Crystal & System & Functional & Remark & log10 of the uptake rate on oxidised TiN over that on SiO$_2$ at 150 °C & log10 of the uptake rate on oxidised TiN over that on SiO$_2$ at 250 °C & log10 of the uptake rate on oxidised TiN over that on SiO$_2$ at 350 °C \\
\hline
TiN(111) bearing a full monolayer of O on the next N sites, one third of them capped with H, vs. amorphous SiO$_2$ at 4.1 OH/nm² & initial uptake of dichlorobis(cyclopentadienyl)hafnium with no inhibitor, 10 Pa precursor partial pressure & transition-state theory on rev-vdW-DF2//r2SCAN+rVV10 (no better than guessing on published processes) & this method missed its lab check on sticking probabilities; first steps on ideal surfaces, not a film's selectivity; one patch of a glass that a learned potential made; the reference surface relaxed to a lower form; the slab has a lower form; this approach missed its lab check on selectivity; uptake on SiO2 may be too low; uptake on oxidised TiN may be too low & -9.8 & -7.8 & -6.5 \\